Calculated properties

Task: estimate the DFT (r2SCAN) result for MoZrC (P31m) (on the lattice of TiMoC).
Answer: ⟨d_NN⟩ 2.090 angstrom and mean bond length between the Zr site and its 3 nearest neighbours 2.189 angstrom

Q: What does DFT (r2SCAN) give for BaMgCd (P-6m2) (on the lattice of BaMgAg)?
A: The ⟨d_NN⟩ is 3.130 angstrom and the mean bond length between the Cd site and its 3 nearest neighbours is 2.841 angstrom.

Q: What does hybrid DFT (HSE06) give for MgZn3Se4 (R3m) (on the lattice of CdZn3Se4)?
A: The ⟨d_NN⟩ is 2.500 angstrom and the mean bond length between the Mg site and its 4 nearest neighbours is 2.565 angstrom.

Q: What does DFT (r2SCAN) give for CuAlGaS3Br (Cm) (+3% shear strain between [001] and [010])?
A: The ⟨d_NN⟩ is 2.263 angstrom, the d_min(Al–first shell) is 2.255 angstrom and the longest Al bond length in the first coordination shell is 2.300 angstrom.

Q: What does DFT (r2SCAN) give for Si5C (I-4m2) (on the lattice of Ge5C)?
A: The ⟨d_NN⟩ is 2.272 angstrom and the mean bond length between the Si site and its 4 nearest neighbours is 2.340 angstrom.

Task: estimate the DFT-PBEsol result for Nb3C2 (R3m) (on the lattice of Zr3C2).
Answer: ⟨d_NN⟩ 2.225 angstrom and avg. 1NN shell distance (Nb site) 2.287 angstrom

Q: What does r2SCAN+D3(BJ) give for CdI2-type hafnium disulfide (+3.6% uniaxial strain along [1-100], other dimensions held)?
A: The ⟨d_NN⟩ is 2.540 angstrom, the d_min(Hf–first shell) is 2.540 angstrom and the longest Hf bond length in the first coordination shell is 2.570 angstrom.

Task: estimate the DFT (r2SCAN) result for Ra2NaO6Br (Fm-3m) (on the lattice of NaRa2O6I).
Answer: ⟨d_NN⟩ 2.118 angstrom and mean bond length between the Br site and its 6 nearest neighbours 1.816 angstrom

Q: What does DFT (r2SCAN) give for Zn3Si (P63/mmc) (on the lattice of Cu3Si)?
A: The ⟨d_NN⟩ is 2.519 angstrom and the mean bond length between the Zn site and its 12 nearest neighbours is 2.545 angstrom.

Q: What does DFT (r2SCAN) give for Ga3P2As (Imm2) (on the lattice of Al3P2As)?
A: The ⟨d_NN⟩ is 2.380 angstrom and the mean bond length between the Ga site and its 4 nearest neighbours is 2.399 angstrom.

Task: estimate the DFT (r2SCAN) result for AlAgMg (Cmcm) (on the lattice of MgCuAl).
Answer: ⟨d_NN⟩ 2.618 angstrom and mean bond length between the Ag site and its 11 nearest neighbours 2.751 angstrom

Task: estimate the DFT (r2SCAN) result for Hg2STe (P-4m2) (+3% biaxial strain in the (001) plane, other dimensions held).
Answer: ⟨d_NN⟩ 2.720 angstrom, d_min(Hg–first shell) 2.674 angstrom and longest Hg bond length in the first coordination shell 2.859 angstrom

Q: What does DFT (r2SCAN) give for LaSrNS (R3m) (on the lattice of CaLaNS)?
A: The ⟨d_NN⟩ is 2.651 angstrom and the mean bond length between the Sr site and its 6 nearest neighbours is 2.808 angstrom.

Task: estimate the DFT (r2SCAN) result for GaAl3O6 (Pc) (+2% uniaxial strain along [010], other dimensions held).
Answer: ⟨d_NN⟩ 1.883 angstrom, d_min(O–first shell) 1.869 angstrom and longest O bond length in the first coordination shell 2.138 angstrom

Task: estimate the DFT (r2SCAN) result for HgCu4 (I4/m) (+2% uniaxial strain along [110], other dimensions held).
Answer: ⟨d_NN⟩ 2.577 angstrom, d_min(Cu–first shell) 2.548 angstrom and longest Cu bond length in the first coordination shell 2.844 angstrom

Q: What does DFT (r2SCAN) give for GaHg2AgTe4 (I-42m) (+2.4% biaxial strain in the (001) plane, other dimensions held)?
A: The ⟨d_NN⟩ is 2.754 angstrom, the d_min(Te–first shell) is 2.681 angstrom and the longest Te bond length in the first coordination shell is 2.885 angstrom.

Task: estimate the DFT (r2SCAN) result for Al4In3P4As3 (R3m) (on the lattice of In3Ga4P4As3).
Answer: ⟨d_NN⟩ 2.446 angstrom and mean bond length between the Al site and its 4 nearest neighbours 2.446 angstrom

Task: estimate the DFT (r2SCAN) result for Sn2YMg (P4/mmm) (+1.5% shear strain between [001] and [110]).
Answer: ⟨d_NN⟩ 3.209 angstrom, d_min(Sn–first shell) 3.209 angstrom and longest Sn bond length in the first coordination shell 3.362 angstrom

Task: estimate the DFT (r2SCAN) result for MnCo2Sn (Fm-3m) (+3% uniaxial strain along [110], other dimensions held).
Answer: ⟨d_NN⟩ 2.574 angstrom, d_min(Co–first shell) 2.572 angstrom and longest Co bond length in the first coordination shell 2.634 angstrom

Task: estimate the DFT-PBEsol result for Sr2IrRuFe2Sn4 (C222) (on the lattice of Sr2IrRuFe2Ge4).
Answer: ⟨d_NN⟩ 2.595 angstrom and mean bond length between the Sn site and its 4 nearest neighbours 2.457 angstrom

Task: estimate the DFT (r2SCAN) result for PbPt5 (Cmmm) (on the lattice of Pt5Ga).
Answer: ⟨d_NN⟩ 2.741 angstrom and mean bond length between the Pb site and its 12 nearest neighbours 2.782 angstrom

Q: What does DFT (r2SCAN) give for IrLiSe2 (P-3m1) (on the lattice of LiIrS2)?
A: The ⟨d_NN⟩ is 2.488 angstrom and the mean bond length between the Se site and its 6 nearest neighbours is 2.516 angstrom.

Q: What does DFT (r2SCAN) give for Al2GaScN4 (Cmmm) (+2% biaxial strain in the (100) plane, other dimensions held)?
A: The ⟨d_NN⟩ is 2.120 angstrom, the d_min(Al–first shell) is 2.136 angstrom and the longest Al bond length in the first coordination shell is 2.149 angstrom.

Task: estimate the DFT (r2SCAN) result for In2Al4P3Bi3 (P3m1) (on the lattice of In2Al4P3Sb3).
Answer: ⟨d_NN⟩ 2.493 angstrom and mean bond length between the Bi site and its 4 nearest neighbours 2.708 angstrom

Task: estimate the hybrid DFT (HSE06) result for ZnCoSr2O2Se2 (P3m1) (-1.5% uniaxial strain along [11-20], other dimensions held) (remark: not the ground state).
Answer: ⟨d_NN⟩ 2.162 angstrom, d_min(Se–first shell) 2.476 angstrom and longest Se bond length in the first coordination shell 2.508 angstrom

Q: What does DFT (r2SCAN) give for AlInN2 (R3m) (+3% biaxial strain in the (10-10) plane, other dimensions held)?
A: The ⟨d_NN⟩ is 1.981 angstrom, the d_min(In–first shell) is 2.134 angstrom and the longest In bond length in the first coordination shell is 2.245 angstrom.

Task: estimate the DFT (r2SCAN) result for CaSr7As4 (R3m) (on the lattice of Sr7CaP4).
Answer: ⟨d_NN⟩ 2.980 angstrom and mean bond length between the As site and its 6 nearest neighbours 3.019 angstrom

Task: estimate the r2SCAN+D3(BJ) result for Zn4TeSeCl4 (C2/m) (remark: doubtful: the cells may differ in a second way, such as a distortion that only some of them made, so their differences needn't come from the stated change).
Answer: ⟨d_NN⟩ 2.428 angstrom

Task: estimate the DFT-PBEsol result for Ga3InS4 (Pm) (remark: doubtful).
Answer: ⟨d_NN⟩ 2.355 angstrom, lattice parameter a 4.544 angstrom, lattice parameter c 9.867 angstrom and average nearest-neighbor distance around Ga (CN = 4) 2.393 angstrom

Task: estimate the DFT (r2SCAN) result for Li5Mn (Cmmm) (on the lattice of MnPt5).
Answer: ⟨d_NN⟩ 2.766 angstrom and mean bond length between the Li site and its 12 nearest neighbours 2.775 angstrom

Q: What does DFT (r2SCAN) give for Ti3Pd5 (P4/mmm) (+3% biaxial strain in the (001) plane, other dimensions held)?
A: The ⟨d_NN⟩ is 2.711 angstrom, the d_min(Pd–first shell) is 2.665 angstrom and the longest Pd bond length in the first coordination shell is 3.374 angstrom.

Task: estimate the hybrid DFT (HSE06) result for CoBaAsO6 (P312) (on the lattice of BaRhAsO6).
Answer: ⟨d_NN⟩ 1.946 angstrom and mean bond length between the Co site and its 6 nearest neighbours 1.869 angstrom